DFT results

RPBE ΔSCF on r²SCAN+rVV10 geometries predicts that a Si atom (bonded to 3 Cl and Si) of intact adsorbed Si2Cl6 on TiSi2(001) (Strukturbericht C54, clean surface) (coverage 0.64 per nm²) (remark: its lab check passed, but had no case like this; the thin slab distorts; the surface is metastable, as it has a lower form; partly dissociated, with a bond stretched by over 18%; at best metastable, as a reacted form is lower; a bond of the surface opens) has a Si 2p3/2 binding energy (referenced to the Fermi level, calibrated to one measured line) of 102.09 eV and a silicon 2p3/2 core-electron binding energy shift (ΔCEBE) from the same level in the substrate of 3.01 eV.

ωB97M-V/SMD//B3LYP-D4 predicts that the aqueous cleavage of the Si-C bond of SiF-CH2 at a corner of the cage Si4(CH2)6, whose other corners bear H (a cluster model of SiC) by HF2⁻ (3 further explicit waters, etchant at 1 mol/L, an alternative to the lowest path found, direct path with no adduct) (remark: this method missed its lab check) has an overall free-energy barrier ΔG‡ (25 °C, largest climb from the reactants or any earlier minimum) of 165.0 kJ/mol.

r²SCAN gives an O atom (bonded to 1 In and 2 Ga; 2.80 Å from the defect) at an O vacancy (charge 0; the missing O was bonded to 1 In, 1 Ga and 1 Zn; nearest metals Ga at 1.8 Å, In at 2.1 Å, Zn at 2.4 Å, Ga at 2.8 Å and Ga at 3.2 Å) in amorphous InGaZnO4 (a-InGaZnO4) (remark: not checked against measurements; a learned potential made the glass; it may ionize in a larger cell; with the core hole its sign may differ) an initial-state ΔBE(O 1s) vs. the O mean in the defect-free film of 0.03 eV and an O 1s binding energy shift in the initial-state approximation, relative to the same atom without the defect of 0.17 eV.

PBEsol predicts that La-substituted wurtzite Al0.67Sc0.33N (16.7% cation-site substitution) ((0001) film at -3% biaxial strain, one quasi-random Al24Sc16La8N48 cell) (remark: the same calculation in HSE06 missed its lab check) has a theoretical E_gap (counting any defect levels) of 2.10 eV.